First-principles data

Crystal & System & Theory & Remark & σ_surf along the 7.29 Å cell vector (tension-positive convention) [N/m] & Diagonal component of the surface stress tensor perpendicular to the 7.29 Å lattice vector (tension taken as positive) [N/m] & Magnitude of the surface stress f_xy (x along the 7.29 Å cell edge) [N/m] \\
\hline
a free-standing (111) film of 5 cation layers cut from monoclinic (P21/c) Hf0.5Zr0.5O2 & Hf and Zr in alternate planes, bare & r²SCAN+rVV10 & not checked against measurements & 4.60 & 1.90 & 1.39 \\